formula	space group	case	theory	γ$_{surf}$ [J/m²]
FeMnNiS$_{4}$	No. 74	(011) slab	r²SCAN	0.7
NbO$_{6}$ScSr$_{2}$	No. 14	(100) slab	r²SCAN	1.3
HfSb	No. 63	(041) slab	r²SCAN	1.1
Ti4VGe3	I4/mcm	(101) surface	r²SCAN	1.9